Computed values

ordered Ta$_{0.5}$Nb$_{0.5}$N (Cm, no. 8) was studied in DFT-LDA, where its shortest distance from Nb to its first shell of neighbours equals 2.035 Å and its longest distance from Nb to its first shell of neighbours equals 2.151 Å. Nb4AsP3 (C2) was studied in DFT-LDA, where its shortest distance from Nb to its first shell of neighbours equals 2.500 Å and its longest distance from Nb to its first shell of neighbours equals 2.560 Å.